Sn2TiS2Se4 (space group #8)
functional: rVV10
lattice constant a: 13.63 Å
cell length b: 11.31 Å
c lattice constant: 9.023 Å

InCuPtMg (space group #216), Co replacing Cu, 1 out of 8
functional: MACE-MPA-0 (machine-learned potential)
substitution energy E_sub: 0.46 eV